Within scalar-relativistic CCSD(T), an isolated pair of neutral He and W atoms (lowest electronic state found, head-on collision, by centre-of-mass energy) (remark: not checked against measurements) is found to have a distance of closest approach at 300 eV of 0.4711 angstrom, a distance of closest approach at 1000 eV of 0.2973 angstrom and a distance of closest approach at 3000 eV of 0.1828 angstrom.
The complex formed by a vacancy and interstitial hydrogen (v_C–H_i) in carbon (C) in Fd-3m, cubic (charge 0, spin 3/2, about C3v symmetry, nucleus: C with 3 C at 1.49 Å, with the most spin, mean of 3 alike) was studied in DD-PBE0 on HSE06 geometries (remark: a state with opposed spins is lower; not HSE06's ground state), where its isotropic ¹³C hyperfine coupling constant equals 60.5 MHz, its ¹³C anisotropic hyperfine parameter b (A∥ = a + 2b) equals 24.4 MHz and its local spin population from Voronoi analysis equals 0.641 electrons.
Within r2SCAN+rVV10, Ni adatom on a free-standing 1T-PtS2 monolayer containing a single top-layer S vacancy (at the saddle point for penetration through the sheet) is found to have an energy cost of deforming the sheet of 3.80 eV.
Within ωB97M-V/SMD//B3LYP-D4 with 12 explicit outer waters, aqueous [GaCl2(OH)(H2O)2] (trigonal bipyramidal, singlet) is found to have a net IAO charge on the outer-sphere waters of 0.19 e.